t-phase HfO₂ (P42/nmc) with 18.8% Nd (cation-site basis) and 4.69% compensating O vacancies (O-site basis), fully relaxed, single Hf₂₆Nd₆O₆₁ SQS | r2SCAN+rVV10 (remark: the tetragonal cell is distorted, and is tetragonal only on average; nearer to cubic than to tetragonal) | average QTAIM atomic charge of Nd 2.22 e | average QTAIM atomic charge of Hf 2.72 e | average QTAIM atomic charge of O -1.38 e
antipolar orthorhombic (Pbca) HfO2 with Nd on 6.25% of the cation sites and compensating vacancies on 1.56% of the O sites, stress-free, one quasi-random Hf30Nd2O63 cell | r2SCAN+rVV10 | average QTAIM atomic charge of Nd 2.21 e | average QTAIM atomic charge of Hf 2.73 e | average QTAIM atomic charge of O -1.37 e
polar orthorhombic (Pca21) Hf0.5Zr0.5O2 with Nd on 18.8% of the cation sites and compensating vacancies on 4.69% of the O sites, stress-free, one quasi-random Hf13Zr13Nd6O61 cell | r2SCAN+rVV10 (remark: the polar phase is strongly distorted) | average QTAIM atomic charge of Nd 2.21 e | average QTAIM atomic charge of Hf 2.72 e | average QTAIM atomic charge of Zr 2.68 e | average QTAIM atomic charge of O -1.37 e